Relaxed structures from a DFT study of Mo on Zn's site in MgZn3Se4 (P-43m)

They can include metastable forms and reference structures, such as a clean host or a free molecule. Learned potentials proposed many of the starting structures, and made any amorphous part.

A periodic cell (Mg6MoSe24Zn17, charge -3, net moment 3 μB), relaxed in HSE06 with forces of up to 0.15 eV/Å left:
48
Lattice="-5.7376 -5.7376 5.7376 -5.7376 5.7376 5.7376 -5.7376 0 -11.4751" pbc="T T T"
Se -7.22 1.511 -7.295
Mg -5.816 0.014 -5.842
Zn -8.62 2.871 -5.805
Mg -11.542 -5.569 -5.631
Mg -11.456 -0.151 -5.62
Zn -9.513 -2.158 -4.978
Se -9.742 -4.566 -4.255
Se -7.204 -1.411 -4.265
Se -9.988 1.487 -4.282
Mo -11.499 -2.851 -3.431
Zn -2.871 -0.055 -2.999
Zn -11.537 2.768 -2.862
Zn -8.609 0.017 -2.827
Zn -14.389 0.23 -2.655
Se -10.055 -1.491 -1.535
Se -4.259 -1.49 -1.522
Se -7.146 1.502 -1.495
Se -10.017 4.208 -1.437
Se -12.997 1.657 -1.306
Zn -8.64 -2.845 -0.079
Mg -11.521 0.023 -0.121
Mg -5.698 0.006 -0.048
Zn -8.594 2.822 -0.004
Se -10.019 -4.314 1.36
Se -12.856 -1.541 1.407
Se -7.252 -1.409 1.38
Se -10.036 1.445 1.434
Se -4.277 1.469 1.42
Se -7.149 4.227 1.399
Zn -11.351 -2.826 2.842
Zn -5.82 -2.824 2.788
Zn -2.892 0.002 2.842
Zn -11.518 2.854 2.824
Zn -8.657 -0.013 2.901
Zn -5.682 2.868 2.891
Zn -14.207 -0.178 2.958
Se -7.22 -4.345 4.077
Se -4.339 -1.441 4.137
Se -9.9 -1.554 4.272
Se -12.888 1.432 4.31
Se -7.146 1.426 4.262
Se -4.348 4.339 4.334
Mg -11.341 -0.073 5.681
Zn -8.567 2.826 5.705
Zn -7.711 -3.555 6.451
Se -7.529 -1.147 7.215
Se -10.059 1.526 7.177
Se -7.213 4.246 7.182

A periodic cell (Mg6MoSe24Zn17), relaxed in HSE06 with forces of up to 0.15 eV/Å left:
48
Lattice="-5.7376 -5.7376 5.7376 -5.7376 5.7376 5.7376 -5.7376 0 -11.4751" pbc="T T T"
Se -7.217 -1.452 -9.992
Se -10.026 -1.463 -7.177
Se -7.232 1.472 -7.185
Zn -8.595 -2.861 -5.736
Mg -11.485 0.018 -5.726
Mg -5.744 0.011 -5.73
Zn -8.642 2.877 -5.718
Se -10.004 -4.265 -4.268
Se -7.203 -1.456 -4.262
Se -10.025 1.471 -4.25
Mo -11.487 -2.859 -2.858
Zn -5.742 -2.863 -2.857
Zn -8.596 0.014 -2.86
Zn -2.874 0.005 -2.86
Zn -11.487 2.883 -2.857
Se -7.205 -4.267 -1.457
Se -10 -1.452 -1.451
Se -4.28 -1.454 -1.454
Se -12.95 1.469 -1.466
Se -7.198 1.483 -1.464
Se -10.017 4.287 -1.461
Zn -8.592 -2.859 0.014
Mg -11.484 0.014 0.009
Mg -5.747 0.01 0.008
Mg -0.02 0.013 0.015
Zn -8.615 2.877 -0.001
Se -10.007 -4.264 1.466
Se -12.948 -1.463 1.462
Se -7.206 -1.452 1.484
Se -10.016 1.479 1.472
Se -4.285 1.469 1.477
Se -7.213 4.28 1.471
Zn -11.474 -2.862 2.86
Zn -5.754 -2.859 2.894
Zn -14.338 -0.001 2.87
Zn -8.613 0.011 2.877
Zn -2.896 -0.001 2.89
Zn -5.748 2.878 2.875
Se -7.222 -4.258 4.291
Se -10.022 -1.452 4.27
Se -7.211 1.48 4.283
Se -4.294 4.285 4.288
Zn -8.637 -2.855 5.742
Mg -11.481 0.008 5.75
Zn -8.615 2.88 5.751
Se -7.23 -1.449 7.206
Se -10.028 1.487 7.218
Zn -8.638 0.014 8.614

A periodic cell (Mg6MoSe24Zn17, net moment 4 μB), relaxed in HSE06:
48
Lattice="-5.7376 -5.7376 5.7376 -5.7376 5.7376 5.7376 -5.7376 0 -11.4751" pbc="T T T"
Se -7.21 -1.423 -9.982
Se -10.002 -1.457 -7.187
Se -7.333 1.52 -7.102
Zn -8.512 -2.838 -5.804
Mg -11.481 -5.688 -5.71
Mg -5.752 0.05 -5.744
Zn -8.722 2.901 -5.651
Se -9.901 -4.218 -4.354
Se -7.176 -1.451 -4.268
Se -10.059 1.43 -4.216
Zn -5.728 -2.86 -2.86
Mo -11.485 -2.846 -2.856
Zn -2.878 -0.013 -2.86
Zn -11.484 2.891 -2.86
Zn -5.763 2.872 -2.887
Zn -8.595 -0.02 -2.848
Se -7.186 -4.262 -1.454
Se -12.91 1.432 -1.502
Se -7.218 1.482 -1.467
Se -10.023 4.316 -1.474
Se -4.277 -1.458 -1.445
Se -9.889 -1.498 -1.346
Mg -11.467 -0.024 0.004
Mg -5.759 0.009 0.003
Zn -8.625 2.893 -0.012
Zn -8.518 -2.9 0.101
Se -10.011 -4.275 1.487
Se -12.968 -1.458 1.471
Se -7.171 -1.437 1.529
Se -10.018 1.482 1.456
Se -4.307 1.475 1.472
Se -7.216 4.278 1.465
Zn -5.729 -2.866 2.905
Zn -14.334 0.037 2.87
Zn -8.615 0.033 2.877
Zn -2.899 0.036 2.887
Zn -5.764 2.876 2.878
Se -10.059 -1.435 4.229
Se -7.219 -4.275 4.269
Se -7.213 1.481 4.301
Se -4.319 4.287 4.288
Zn -8.711 -2.901 5.653
Mg -11.474 0.009 5.755
Mg -5.767 -0.026 5.756
Zn -8.605 2.893 5.767
Se -7.342 -1.505 7.108
Se -10.012 1.481 7.223
Zn -8.636 -0.02 8.606

A periodic cell (Mg6MoSe24Zn17, charge +4), relaxed in DD-RSH-CAM:
48
Lattice="-5.7376 -5.7376 5.7376 -5.7376 5.7376 5.7376 -5.7376 0 -11.4751" pbc="T T T"
Se -7.114 1.561 -7.292
Zn -8.438 -2.688 -5.898
Mg -5.62 -0.046 -5.672
Zn -8.77 3.047 -5.587
Se -7.166 -1.468 -4.268
Se -10.028 1.438 -4.286
Se -12.915 4.237 -4.278
Se -10.113 -4.164 -4.173
Se -12.869 -1.557 -4.169
Zn -8.423 0.163 -3.015
Mo -11.482 -2.855 -2.86
Zn -2.868 -0.033 -2.868
Zn -11.473 2.854 -2.874
Zn -5.728 2.869 -2.8
Se -10.086 -1.554 -1.563
Se -7.177 -4.24 -1.487
Se -4.259 -1.451 -1.45
Se -12.921 1.443 -1.458
Se -10.038 4.238 -1.46
Se -7.202 1.468 -1.427
Mg -0.122 -0.044 -0.064
Mg -5.725 -0.007 -0.014
Zn -8.609 2.861 0.032
Mg -11.531 0.051 0.085
Zn -8.441 -3.046 0.185
Se -7.196 -1.429 1.449
Se -7.219 4.285 1.449
Se -10.034 -4.257 1.507
Se -12.924 -1.474 1.484
Se -9.992 1.434 1.454
Se -4.3 1.497 1.486
Zn -3.018 -0.157 2.66
Zn -5.747 -2.866 2.798
Zn -8.607 -0.017 2.869
Zn -11.377 2.865 2.872
Zn -5.836 2.863 2.863
Zn -14.192 -0.16 3.081
Se -7.18 -4.254 4.231
Se -4.292 -1.473 4.257
Se -10.021 -1.427 4.287
Se -7.22 1.433 4.284
Se -4.319 4.272 4.269
Zn -8.779 -3.047 5.547
Mg -5.687 0.047 5.656
Zn -8.605 2.862 5.703
Mg -11.491 -0.005 5.752
Se -10.012 1.47 7.163
Zn -8.796 0.165 8.755

A periodic cell (Mg6MoSe24Zn17, charge +3, net moment 1 μB), relaxed in DD-RSH-CAM with forces of up to 0.19 eV/Å left:
48
Lattice="-5.7376 -5.7376 5.7376 -5.7376 5.7376 5.7376 -5.7376 0 -11.4751" pbc="T T T"
Se -7.189 1.52 -7.288
Zn -8.505 -2.739 -5.852
Mg -5.661 -0.021 -5.695
Zn -8.711 2.998 -5.628
Se -7.179 -1.461 -4.282
Se -10.032 1.446 -4.294
Se -12.916 4.251 -4.289
Se -10.033 -4.208 -4.176
Se -12.931 -1.518 -4.179
Zn -8.491 0.11 -2.976
Mo -11.48 -2.856 -2.862
Zn -2.87 -0.028 -2.868
Zn -11.474 2.867 -2.871
Zn -5.732 2.868 -2.816
Se -10.024 -1.514 -1.555
Se -7.172 -4.251 -1.473
Se -4.268 -1.461 -1.458
Se -12.921 1.451 -1.446
Se -7.208 1.46 -1.443
Se -10.036 4.251 -1.449
Mg -5.731 -0.009 -0.02
Mg -0.079 -0.017 -0.039
Zn -8.604 2.861 0.023
Zn -8.496 -3 0.129
Mg -11.517 0.026 0.064
Se -7.2 -1.438 1.444
Se -9.996 1.431 1.448
Se -10.034 -4.268 1.497
Se -12.933 -1.459 1.491
Se -4.303 1.487 1.472
Se -7.21 4.276 1.458
Zn -2.956 -0.092 2.714
Zn -5.745 -2.871 2.812
Zn -8.607 -0.015 2.868
Zn -11.405 2.862 2.859
Zn -5.808 2.862 2.876
Zn -14.259 -0.091 3.025
Se -7.179 -4.267 4.24
Se -4.285 -1.459 4.248
Se -10.017 -1.437 4.292
Se -7.216 1.431 4.288
Se -4.305 4.279 4.283
Zn -8.72 -3 5.603
Mg -5.702 0.023 5.676
Zn -8.609 2.862 5.712
Mg -11.486 -0.009 5.758
Se -10.005 1.46 7.178
Zn -8.724 0.11 8.715

A periodic cell (Mg6MoSe24Zn17, charge +2, net moment 2 μB), relaxed in DD-RSH-CAM with forces of up to 0.17 eV/Å left:
48
Lattice="-5.7376 -5.7376 5.7376 -5.7376 5.7376 5.7376 -5.7376 0 -11.4751" pbc="T T T"
Se -7.197 1.482 -7.22
Zn -8.545 -2.783 -5.801
Mg -5.679 -0.02 -5.71
Zn -8.672 2.953 -5.674
Se -12.935 -1.483 -4.251
Se -7.182 -1.457 -4.281
Se -10.02 1.457 -4.287
Se -10.026 -4.248 -4.249
Mo -11.481 -2.859 -2.864
Zn -2.87 -0.017 -2.87
Zn -8.53 0.071 -2.94
Zn -11.476 2.869 -2.869
Zn -5.734 2.867 -2.834
Se -7.177 -4.267 -1.466
Se -10.02 -1.482 -1.485
Se -4.272 -1.459 -1.459
Se -10.023 4.256 -1.456
Se -12.933 1.459 -1.449
Se -7.206 1.457 -1.447
Mg -11.506 0.029 0.043
Mg -5.736 -0.012 -0.011
Mg -0.061 -0.018 -0.025
Zn -8.604 2.862 0.019
Zn -8.539 -2.956 0.075
Se -7.204 -1.451 1.449
Se -10.027 -4.27 1.483
Se -12.934 -1.456 1.478
Se -10.006 1.445 1.456
Se -4.298 1.47 1.465
Se -7.206 4.277 1.459
Zn -5.742 -2.872 2.832
Zn -2.928 -0.062 2.768
Zn -8.607 -0.008 2.868
Zn -11.435 2.867 2.868
Zn -5.778 2.867 2.868
Zn -14.288 -0.059 2.968
Se -7.187 -4.271 4.253
Se -10.011 -1.45 4.288
Se -4.282 -1.456 4.262
Se -7.207 1.445 4.28
Se -4.298 4.282 4.282
Zn -8.675 -2.956 5.659
Mg -11.48 -0.012 5.75
Mg -5.711 0.028 5.696
Zn -8.61 2.863 5.716
Se -10.008 1.457 7.183
Se -7.192 4.255 7.193
Zn -8.685 0.07 8.677

A periodic cell (Mg6MoSe24Zn17, charge +1, net moment 3 μB), relaxed in DD-RSH-CAM:
48
Lattice="-5.7376 -5.7376 5.7376 -5.7376 5.7376 5.7376 -5.7376 0 -11.4751" pbc="T T T"
Se -7.205 -1.442 -9.996
Se -10.036 -1.476 -7.166
Se -7.335 1.495 -7.192
Zn -8.499 -2.811 -5.794
Mg -5.716 0.048 -5.783
Mg -11.499 -5.691 -5.691
Mg -11.504 -0.033 -5.704
Zn -8.717 2.927 -5.681
Se -9.873 -4.25 -4.281
Se -7.132 -1.432 -4.31
Se -10.047 1.438 -4.263
Mo -11.478 -2.921 -2.876
Zn -8.526 0.041 -2.933
Zn -2.869 -0.008 -2.869
Zn -11.476 2.881 -2.869
Se -9.926 -1.499 -1.52
Se -4.272 -1.461 -1.461
Se -12.906 1.44 -1.474
Se -7.196 1.474 -1.467
Se -10.01 4.295 -1.478
Zn -8.527 -2.925 0.029
Mg -11.452 -0.034 -0.032
Mg -5.753 -0.013 -0.021
Zn -8.612 2.876 -0.004
Se -10.003 -4.273 1.448
Se -12.916 -1.479 1.432
Se -10.006 1.434 1.426
Se -7.197 -1.454 1.464
Se -4.337 1.459 1.468
Se -7.206 4.274 1.461
Zn -2.965 -0.04 2.828
Zn -11.429 2.866 2.843
Zn -11.46 -2.876 2.862
Zn -5.755 -2.872 2.876
Zn -14.246 -0.044 2.913
Zn -8.608 0.001 2.868
Zn -5.785 2.865 2.893
Se -7.21 -4.272 4.29
Se -10.021 -1.454 4.273
Se -7.209 1.434 4.31
Se -12.875 1.46 4.269
Se -4.348 4.305 4.31
Zn -8.688 -2.922 5.707
Zn -8.602 2.878 5.739
Mg -11.463 -0.013 5.76
Se -10.022 1.479 7.203
Se -7.301 -1.491 7.259
Zn -8.695 0.048 8.672

A periodic cell (Mg6MoSe24Zn17, net moment 2 μB), relaxed in DD-RSH-CAM with forces of up to 0.12 eV/Å left:
48
Lattice="-5.7376 -5.7376 5.7376 -5.7376 5.7376 5.7376 -5.7376 0 -11.4751" pbc="T T T"
Se -7.195 -1.411 -10.005
Se -7.342 1.452 -7.084
Zn -8.512 -2.82 -5.816
Mg -11.482 -0.028 -5.703
Mg -5.747 0.027 -5.727
Zn -8.698 2.912 -5.662
Se -9.866 -4.293 -4.404
Se -7.171 -1.451 -4.271
Se -12.928 -1.496 -4.236
Se -10.053 1.455 -4.241
Mo -11.477 -3.084 -2.882
Zn -14.342 -0.008 -2.863
Zn -8.612 -0.01 -2.87
Zn -2.87 -0.002 -2.867
Zn -11.474 2.907 -2.87
Zn -5.731 2.856 -2.866
Se -7.184 -4.27 -1.45
Se -10.031 -1.493 -1.5
Se -4.277 -1.46 -1.456
Se -12.895 1.457 -1.498
Se -7.212 1.46 -1.465
Se -10.021 4.329 -1.467
Zn -8.601 -2.847 -0.006
Mg -11.474 -0.028 -0.031
Mg -5.748 0 -0.007
Zn -8.621 2.884 -0.015
Se -10.022 1.45 1.432
Se -10.001 -4.269 1.456
Se -12.915 -1.471 1.462
Se -7.198 -1.452 1.466
Se -4.295 1.465 1.452
Se -7.202 4.277 1.458
Zn -5.745 -2.879 2.867
Zn -14.295 0.005 2.861
Zn -8.609 0.014 2.869
Zn -2.917 0.006 2.878
Zn -11.461 2.859 2.862
Zn -5.755 2.857 2.875
Se -7.213 -4.267 4.283
Se -10.019 -1.45 4.274
Se -4.3 -1.467 4.279
Se -7.196 1.448 4.307
Se -4.308 4.283 4.271
Mg -5.734 -5.715 5.728
Zn -8.618 -2.851 5.743
Mg -11.472 0.001 5.748
Zn -8.594 2.885 5.752
Se -10.003 1.46 7.204

A periodic cell (Mg6MoSe24Zn17, net moment 4 μB), relaxed in DD-RSH-CAM with forces of up to 0.18 eV/Å left:
48
Lattice="-5.7376 -5.7376 5.7376 -5.7376 5.7376 5.7376 -5.7376 0 -11.4751" pbc="T T T"
Se -7.196 -1.407 -9.998
Se -10.017 -1.46 -7.192
Se -7.36 1.468 -7.061
Zn -8.487 -2.823 -5.839
Mg -5.742 0.04 -5.725
Zn -8.724 2.914 -5.64
Se -9.852 -4.277 -4.427
Se -7.171 -1.451 -4.278
Se -10.064 1.424 -4.228
Mo -11.479 -3.035 -2.879
Zn -8.603 -0.027 -2.853
Zn -2.871 -0.017 -2.869
Zn -11.474 2.901 -2.871
Zn -5.746 2.859 -2.883
Se -12.883 1.426 -1.512
Se -7.21 1.47 -1.468
Se -10.021 4.334 -1.476
Se -7.171 -4.27 -1.444
Se -9.934 -1.509 -1.39
Se -4.277 -1.462 -1.45
Mg -11.453 -0.031 -0.014
Mg -5.756 -0.002 -0.011
Zn -8.622 2.89 -0.02
Zn -8.54 -2.877 0.061
Se -10.016 1.466 1.441
Se -4.309 1.464 1.443
Se -9.999 -4.276 1.473
Se -12.934 -1.462 1.456
Se -7.166 -1.445 1.504
Se -7.202 4.274 1.453
Zn -5.729 -2.88 2.884
Zn -14.296 0.025 2.862
Zn -8.608 0.018 2.869
Zn -2.917 0.025 2.874
Zn -11.461 2.865 2.867
Zn -5.755 2.861 2.871
Se -10.05 -1.443 4.239
Se -7.217 -4.277 4.263
Se -7.199 1.462 4.3
Se -4.311 4.284 4.279
Mg -5.741 -5.699 5.727
Zn -8.677 -2.883 5.674
Mg -11.464 -0.001 5.751
Mg -5.762 -0.034 5.756
Zn -8.594 2.888 5.757
Se -7.283 -1.518 7.134
Se -10.004 1.465 7.207
Zn -8.613 -0.028 8.598

A periodic cell (Mg6MoSe24Zn17, charge -1, net moment 5 μB), relaxed in DD-RSH-CAM with forces of up to 0.14 eV/Å left:
48
Lattice="-5.7376 -5.7376 5.7376 -5.7376 5.7376 5.7376 -5.7376 0 -11.4751" pbc="T T T"
Se -7.224 -1.439 -9.987
Se -10.053 -1.488 -7.136
Se -7.315 1.399 -7.132
Mg -5.742 0.037 -5.773
Mg -11.49 -5.699 -5.681
Zn -8.571 -2.878 -5.717
Mg -11.505 -0.012 -5.683
Zn -8.661 2.858 -5.741
Se -9.902 -4.35 -4.328
Se -7.162 -1.441 -4.275
Se -10.04 1.464 -4.242
Zn -5.747 -2.86 -2.857
Mo -11.483 -2.84 -2.88
Zn -8.572 0.021 -2.864
Zn -2.877 0 -2.859
Zn -11.484 2.881 -2.859
Se -7.189 -4.281 -1.45
Se -12.925 1.464 -1.476
Se -7.161 1.506 -1.468
Se -10.006 4.296 -1.466
Se -9.887 -1.379 -1.384
Se -4.289 -1.448 -1.438
Zn -8.568 -2.842 0.018
Mg -11.466 -0.016 -0.034
Mg -5.759 0.012 0.009
Zn -8.618 2.874 -0.009
Se -9.989 -4.285 1.441
Se -12.914 -1.495 1.421
Se -7.184 -1.436 1.512
Se -10.037 1.48 1.459
Se -4.303 1.454 1.473
Se -7.207 4.287 1.459
Zn -11.452 -2.866 2.823
Zn -14.296 -0.026 2.843
Zn -5.778 -2.859 2.935
Zn -8.618 0.041 2.88
Zn -2.925 -0.018 2.919
Zn -5.748 2.876 2.876
Se -10.051 -1.434 4.247
Se -7.24 -4.282 4.316
Se -7.198 1.481 4.298
Se -4.335 4.295 4.296
Zn -8.666 -2.844 5.739
Mg -11.474 0.013 5.753
Zn -8.613 2.878 5.766
Se -7.357 -1.368 7.136
Se -10.071 1.51 7.224
Zn -8.665 0.029 8.624

A periodic cell (Mg6MoSe24Zn17, charge -2, net moment 4 μB), relaxed in DD-RSH-CAM:
48
Lattice="-5.7376 -5.7376 5.7376 -5.7376 5.7376 5.7376 -5.7376 0 -11.4751" pbc="T T T"
Se -7.21 -1.454 -10.001
Se -7.488 1.312 -7.18
Mg -5.617 0.238 -5.902
Zn -8.637 2.911 -5.783
Mg -11.442 -5.682 -5.655
Zn -8.558 -2.84 -5.707
Mg -11.5 -0.032 -5.664
Se -7.066 -1.365 -4.398
Se -9.904 -4.284 -4.283
Se -10.039 1.529 -4.311
Se -12.908 -1.501 -4.183
Se -4.207 1.395 -4.116
Zn -8.446 0.155 -3.018
Zn -5.752 -2.814 -2.898
Zn -14.323 0.004 -2.877
Zn -11.463 2.88 -2.837
Zn -2.853 -0.045 -2.738
Mo -11.356 -2.929 -2.41
Se -9.723 -1.13 -1.458
Se -12.925 1.478 -1.459
Se -7.111 1.554 -1.463
Se -9.958 4.283 -1.491
Se -4.309 -1.487 -1.377
Zn -9.394 -3.545 -0.736
Mg -11.399 0.011 -0.062
Mg -5.862 -0.056 0.047
Zn -8.612 2.859 -0.002
Se -12.83 -1.516 1.376
Se -7.303 -1.547 1.422
Se -4.353 1.456 1.425
Se -10.003 1.483 1.492
Se -7.207 4.28 1.497
Zn -3.036 -0.089 2.823
Zn -14.234 -0.047 2.782
Zn -8.529 -0.021 2.834
Zn -11.354 -2.827 2.883
Zn -5.853 -2.815 2.868
Zn -5.74 2.864 2.894
Se -12.875 1.432 4.223
Se -4.351 -1.515 4.326
Se -9.978 -1.389 4.332
Se -7.187 1.458 4.32
Se -7.198 -4.276 4.365
Zn -8.6 -2.828 5.802
Mg -11.496 0.03 5.775
Zn -8.62 2.839 5.78
Se -10.048 1.477 7.257
Se -10.057 -1.402 10.012

A periodic cell (Mg6MoSe24Zn17, charge -3, net moment 3 μB), relaxed in DD-RSH-CAM:
48
Lattice="-5.7376 -5.7376 5.7376 -5.7376 5.7376 5.7376 -5.7376 0 -11.4751" pbc="T T T"
Se -7.222 1.513 -7.289
Mg -5.817 0.015 -5.845
Zn -8.619 2.882 -5.796
Mg -11.543 -5.558 -5.623
Mg -11.457 -0.162 -5.615
Zn -9.48 -2.188 -5.013
Se -9.73 -4.58 -4.254
Se -7.191 -1.406 -4.271
Se -10.004 1.488 -4.293
Mo -11.498 -2.849 -3.437
Zn -2.877 -0.061 -3.004
Zn -11.544 2.773 -2.854
Zn -8.62 0.017 -2.843
Zn -14.414 0.248 -2.636
Se -10.062 -1.481 -1.529
Se -4.263 -1.492 -1.519
Se -7.15 1.487 -1.494
Se -10.02 4.21 -1.428
Se -13.008 1.667 -1.281
Zn -8.644 -2.852 -0.085
Mg -11.524 0.031 -0.119
Mg -5.697 0.005 -0.052
Zn -8.598 2.811 0.002
Se -10.028 -4.321 1.357
Se -12.836 -1.532 1.408
Se -7.252 -1.403 1.361
Se -10.032 1.422 1.442
Se -4.292 1.474 1.408
Se -7.148 4.224 1.394
Zn -5.823 -2.821 2.779
Zn -2.882 0.012 2.823
Zn -11.514 2.847 2.818
Zn -11.345 -2.835 2.855
Zn -8.643 -0.022 2.912
Zn -5.683 2.87 2.893
Zn -14.193 -0.185 2.967
Se -7.213 -4.355 4.071
Se -4.342 -1.426 4.125
Se -9.89 -1.562 4.297
Se -12.867 1.421 4.319
Se -7.136 1.419 4.275
Se -4.363 4.347 4.35
Mg -11.335 -0.085 5.69
Zn -8.566 2.823 5.705
Zn -7.743 -3.511 6.414
Se -7.538 -1.122 7.23
Se -10.065 1.522 7.167
Se -7.202 4.246 7.171

A periodic cell (Mg6MoSe24Zn17, charge -4, net moment 2 μB), relaxed in DD-RSH-CAM:
48
Lattice="-5.7376 -5.7376 5.7376 -5.7376 5.7376 5.7376 -5.7376 0 -11.4751" pbc="T T T"
Se -7.211 1.551 -7.318
Mg -5.855 0.019 -5.864
Zn -8.631 2.876 -5.807
Mg -11.569 -5.413 -5.551
Mg -11.439 -0.317 -5.543
Zn -9.564 -2.232 -5.046
Se -7.198 -1.425 -4.289
Se -10.018 1.474 -4.306
Se -9.703 -4.59 -4.167
Mo -11.498 -2.843 -3.448
Zn -2.869 -0.073 -3.043
Zn -5.777 -2.877 -2.926
Zn -8.646 -0.021 -2.869
Zn -11.555 2.765 -2.871
Zn -14.459 0.257 -2.565
Se -10.092 -1.503 -1.562
Se -4.245 -1.497 -1.52
Se -7.147 1.463 -1.522
Se -10.026 4.19 -1.412
Se -13 1.677 -1.258
Zn -8.663 -2.842 -0.113
Mg -11.522 0.008 -0.127
Mg -5.678 0.017 -0.051
Zn -8.592 2.777 -0.013
Se -10.034 -4.333 1.328
Se -7.262 -1.394 1.331
Se -12.836 -1.542 1.415
Se -10.031 1.41 1.446
Se -4.298 1.543 1.364
Se -7.142 4.189 1.381
Zn -11.335 -2.85 2.842
Zn -5.825 -2.798 2.773
Zn -2.865 0.085 2.768
Zn -8.62 -0.014 2.915
Zn -5.677 2.854 2.926
Zn -14.166 -0.203 3.015
Se -7.224 -4.359 4.01
Se -4.323 -1.375 4.045
Se -9.89 -1.556 4.28
Se -12.832 1.422 4.346
Se -7.11 1.377 4.31
Se -4.424 4.374 4.417
Mg -11.309 -0.095 5.718
Zn -8.535 2.813 5.711
Zn -7.664 -3.454 6.405
Se -10.057 1.535 7.174
Se -7.186 4.259 7.159
Se -7.573 -1.102 7.327

A periodic cell (Mg6MoSe24Zn17), relaxed in DD-RSH-CAM with forces of up to 0.19 eV/Å left:
48
Lattice="-5.7376 -5.7376 5.7376 -5.7376 5.7376 5.7376 -5.7376 0 -11.4751" pbc="T T T"
Se -7.21 -1.445 -9.998
Se -10.033 -1.456 -7.171
Se -7.222 1.468 -7.181
Zn -8.598 -2.863 -5.734
Mg -5.746 0.011 -5.73
Zn -8.639 2.875 -5.72
Se -10.014 -4.27 -4.272
Se -7.199 -1.451 -4.268
Se -10.031 1.465 -4.257
Mo -11.487 -2.863 -2.858
Zn -5.742 -2.863 -2.857
Zn -8.598 0.015 -2.86
Zn -2.874 0.007 -2.86
Zn -11.487 2.882 -2.857
Se -7.202 -4.273 -1.451
Se -12.944 1.463 -1.458
Se -7.192 1.476 -1.458
Se -10.024 4.293 -1.455
Se -10.009 -1.447 -1.447
Se -4.286 -1.448 -1.448
Zn -8.595 -2.858 0.012
Mg -11.482 0.014 0.008
Mg -5.746 0.01 0.008
Mg -0.018 0.013 0.015
Zn -8.615 2.876 -0.002
Se -10.014 -4.271 1.46
Se -12.941 -1.456 1.456
Se -7.199 -1.447 1.477
Se -10.022 1.473 1.466
Se -4.289 1.464 1.472
Se -7.207 4.285 1.464
Zn -11.475 -2.862 2.86
Zn -5.753 -2.858 2.894
Zn -14.341 0.001 2.869
Zn -8.613 0.012 2.877
Zn -2.893 0.002 2.891
Zn -5.747 2.877 2.875
Se -7.216 -4.265 4.297
Se -10.029 -1.447 4.277
Se -7.205 1.475 4.288
Se -4.299 4.29 4.294
Zn -8.634 -2.854 5.744
Mg -11.482 0.008 5.749
Mg -5.749 0.018 5.75
Zn -8.615 2.88 5.752
Se -7.221 -1.445 7.203
Se -10.034 1.48 7.212
Zn -8.635 0.015 8.614

A periodic cell (Mg6MoSe24Zn17, net moment 4 μB), relaxed in DD-RSH-CAM:
48
Lattice="-5.7376 -5.7376 5.7376 -5.7376 5.7376 5.7376 -5.7376 0 -11.4751" pbc="T T T"
Se -7.203 -1.415 -9.989
Se -10.008 -1.449 -7.181
Se -7.322 1.517 -7.096
Zn -8.512 -2.837 -5.805
Mg -11.481 -5.69 -5.713
Mg -5.755 0.049 -5.742
Zn -8.721 2.903 -5.651
Se -9.911 -4.226 -4.366
Se -7.171 -1.443 -4.273
Se -10.067 1.423 -4.224
Zn -5.729 -2.86 -2.859
Mo -11.482 -2.847 -2.855
Zn -2.878 -0.015 -2.86
Zn -11.484 2.892 -2.86
Zn -5.763 2.872 -2.887
Zn -8.6 -0.021 -2.846
Se -12.902 1.424 -1.496
Se -7.212 1.475 -1.46
Se -10.031 4.325 -1.467
Se -7.18 -4.27 -1.447
Se -4.285 -1.451 -1.437
Se -9.898 -1.49 -1.335
Mg -11.466 -0.021 0.007
Mg -5.761 0.009 0.003
Zn -8.626 2.894 -0.013
Zn -8.519 -2.901 0.102
Se -10.018 -4.283 1.481
Se -12.961 -1.449 1.466
Se -7.165 -1.43 1.523
Se -10.024 1.478 1.45
Se -4.313 1.467 1.465
Se -7.209 4.285 1.456
Zn -5.726 -2.866 2.905
Zn -14.337 0.04 2.868
Zn -8.615 0.034 2.877
Zn -2.895 0.038 2.887
Zn -5.764 2.875 2.877
Se -10.065 -1.428 4.235
Se -7.211 -4.283 4.273
Se -7.206 1.475 4.308
Se -4.325 4.292 4.292
Zn -8.711 -2.903 5.652
Mg -11.473 0.009 5.754
Mg -5.769 -0.026 5.755
Zn -8.606 2.893 5.768
Se -7.331 -1.504 7.102
Se -10.017 1.472 7.216
Zn -8.631 -0.023 8.605
